First-principles data

At the DD-r2SCAN level, the complex formed by substitutional Ge on the Al site and substitutional Sc on the Al site in wurtzite AlN (minimum-energy configuration at every charge state) (remark: not checked against measurements) shows a lowest eigenvalue of the elastic dipole tensor in charge state +1, with the Fermi level at the VBM (positive for lattice expansion) of 7.7 eV, an intermediate principal component of the defect elastic dipole in charge state +1, Fermi energy at the valence-band maximum, positive for a defect that expands the host of 9.1 eV and a maximum eigenvalue of the elastic dipole tensor Pij for q = +1 and EF = E_VBM (positive = expansive) of 13.4 eV.

According to r2SCAN meta-GGA, amorphous Si4O5N2 with one added Rh atom (charge state +3, averaged over the lowest-energy site in each cell) (remark: a learned potential made the glass) has a q_Bader(Rh) of 1.08 e and a spin moment of the whole cell (N↑ − N↓) of 1 Bohr magnetons.

At the BEEF-vdW on rev-vdW-DF2 geometries level, an ordered monolayer of the carboxylic acid C11H5F17O2 (R-COOH → RCOO* + H*, R = 1H,1H,2H,2H-perfluorodecyl, H* on a surface anion) on bare tetragonal SrTiO3(001), SrO-ended (remark: not checked against measurements; a small difference, which magnifies errors) shows a differential reaction energy per molecule from 1.65 to 2.20 molecules/nm² (negative = favorable) of -2.7 eV and a differential reaction energy per molecule from 2.20 to 3.30 molecules/nm² (negative = favorable) of -2.1 eV.

At the DD-r2SCAN level, substitutional La on the Al site in corundum (Al2O3) (net spin moment: 1 μB for charge +1, 0 μB for charge 0) (remark: such values missed their lab check) shows an emission FWHM at 0 K for electron capture in charge state +1 of 0.81 eV.

According to r2SCAN+rVV10, a bilayer of GaSe-type GaInSe2 (Se-Ga-In-Se from the bottom) on SnSe2 in AbC BccB stacking (sites lettered from the bottom, anions in capitals, strained to a common lattice) (remark: not checked against measurements) has a VBM relative to the vacuum level above (at 0.25 of the way from Γ to K) of -6.236 eV, a contribution of layer 1 from the bottom to the valence band maximum of 14 %, a contribution of layer 2 from the bottom to the valence band maximum of 86 %, a CBM at M vs. vacuum (top surface) of -5.510 eV, a proportion of the conduction-band-edge state localised in layer 1 from the bottom of 97 % and a proportion of the conduction-band-edge state localised in layer 2 from the bottom of 3 %.

At the r2SCAN meta-GGA level, hexagonal Si in P6_3/mmc (hexagonal-diamond structure, in tension along [10-10], other stresses relaxed) shows a strain energy at 15% tensile strain of 211.9 meV per atom, a strain energy at 17.5% tensile strain of 273.5 meV per atom, a strain energy at 20% tensile strain of 336.7 meV per atom, a strain energy at 22.5% tensile strain of 399.7 meV per atom, a strain energy at 25% tensile strain of 461.8 meV per atom and a strain energy at 27.5% tensile strain of 522.2 meV per atom.

At the HSE06 band edges on the r2SCAN+rVV10 line-up level, a short-circuited RuAl/KNbO3/RuAl (001) heterostructure with Ru-terminated RuAl and with KNbO3 in the tetragonal P4mm phase (16 cation-plane slab terminated by NbO2 at the bottom and KO at the top, RuAl electrodes (CsCl structure type) strained in-plane to the film, abrupt interfaces, single domain, P up (away from the bottom interface)) (remark: this method missed its lab check; the electrode is strained by up to 5.8%; sensitive to the k-mesh; carriers spilled into the film in r2SCAN+rVV10, so barriers and fields reflect a pinned band edge, not the interface) shows a Schottky barrier for electrons ΦBn (P away from the contact) of 0.72 eV, a Φn (P pointing toward the interface) of -0.05 eV, a depth of the valence-band maximum below the electrode Fermi level (P away from the interface) of 2.19 eV and a hole barrier Φh at the interface with positive bound polarization charge of 2.96 eV.

At the LAK on r2SCAN geometries level, a Ga atom (bonded to 4 O at 1.79 to 2.00 Å) in amorphous In-Ga mixed oxide with a molar In-to-Ga ratio of 1:5 (defect-free quenched configuration #4) (remark: such values missed their lab check; a learned potential made the glass) shows a C_Q(⁷¹Ga) of -26.5 MHz.

At the DFT (PBEsol) level, adsorbed atomic O on the (110) surface of NiAl in Pm-3m (unreconstructed, with the step along [1-11], on the vicinal (5 4 -1) surface with terraces 10.5 Å wide, one O per 9.9 Å of step, with O at the step, bonded to 1 Al of the step's edge, 1 Al of the terrace and 1 Ni of the terrace) shows a height h above the ideal (unrelaxed) step edge of 1.06 Å, a signed horizontal distance from the ideal, unrelaxed step edge (downhill positive) of -1.45 Å and a minimum O-Al distance of 1.80 Å.

According to r2SCAN meta-GGA, vacancy-mediated Mg diffusion in cubic RhAl intermetallic in Pm-3m (substituting for Rh, as a complex with a vacant Rh site) has a Bader atomic charge of magnesium in the transition-state configuration of 1.58 e, a μ(Mg) at the transition state of 0 Bohr magnetons, a V_rel (saddle point) of 7.8 Å³, a minimum Mg-Al distance at the transition state of 2.57 Å and a minimum Mg-Rh distance at the transition state of 2.86 Å.

According to rev-vdW-DF2, a 5-layer stack of BN in Ab Bc Ab Ba Cb stacking (anion positions in capital letters, lowest atomic plane first) (remark: not checked against measurements; this method probably binds layers somewhat too strongly) has an interlayer binding energy per unit area per interface of 21.27 meV/Å^2.

According to PBE0-D3(BJ)//ωB97X-D3(BJ), the gas-phase dissociative electron attachment e⁻ + CoCp(CO)(py) → CoCp(CO)⁻ + pyridine (py: pyridine) (remark: not checked against measurements; a ground state's spin is unsure) has a thermochemical reaction threshold ΔE(0 K) of -0.19 eV.

According to r2SCAN meta-GGA, an H atom (neighbours Zn at 1.70 Å (which has 3 O), Zn at 1.89 Å (2 O); nearest O at 2.78 and 2.85 Å) at an O vacancy holding one H (charge -1; as H on metal; the missing O was bonded to 1 In and 3 Zn; nearest metals Zn at 1.5 Å, Zn at 1.9 Å, In at 2.2 Å, Zn at 2.7 Å and Zn at 2.9 Å) in amorphous In-Zn mixed oxide with a molar In-to-Zn ratio of 1:3 (remark: such values missed their lab check, which had only other elements; a learned potential made the glass; it may ionize in a larger cell; metals trap two of the electrons, and in HSE06 such forms are almost never as stable as charge +1) has a nuclear quadrupole coupling constant C_Q of ²H of 0.052 MHz and an asymmetry parameter of the nuclear quadrupole interaction of 0.20.

According to PBEsol on HSE06 geometries, the complex formed by substitutional Ga on the Si site and substitutional Zr on the Si site in quartz (O2Si) in P3_221 (charge 0, spin 1/2, about C1 symmetry, nucleus: Si with 4 O at 1.60 to 1.62 Å, 4.18 Å from the atom with the most spin) (remark: HSE06, which gave the structure, may spread the hole too far; the isotropic part lacks core polarization) has a ²⁹Si isotropic hyperfine coupling constant of 0.04 MHz and a b(²⁹Si) (A∥ = a + 2b) of -0.20 MHz.

According to r2SCAN meta-GGA, an O atom (bonded to 2 In and 2 Zn; 2.08 Å from the defect) at an O vacancy holding two H (charge +2; as one H on metal and a hydroxyl; the missing O was bonded to 2 In and 2 Zn; nearest metals In at 2.1 Å, Zn at 2.1 Å, Zn at 2.4 Å, In at 2.8 Å and Zn at 3.0 Å) in amorphous In-Zn mixed oxide with a molar In-to-Zn ratio of 1:2 (remark: not checked against measurements; a learned potential made the glass; without the cell's charged background, about 0.2 eV higher per unit of positive charge; with the core hole its sign may differ) has an initial-state oxygen 1s core-electron binding energy minus its mean value in the film without defects of 0.42 eV and an O 1s binding energy shift in the initial-state approximation, relative to the same atom without the defect of 0.36 eV.

According to r2SCAN+rVV10, a freestanding ZrO2 membrane with (001) faces and 6 cation layers, derived from the monoclinic P21/c polymorph (3 H2O adsorbed on each surface per 27 Å² cell) (remark: not checked against measurements; sensitive to the arrangement of H) has a size of the vacuum-level shift from one face to the other of 0.00 eV and a change in ionization potential relative to the bare film (from the bulk VBM, averaged over both surfaces) of -1.51 eV.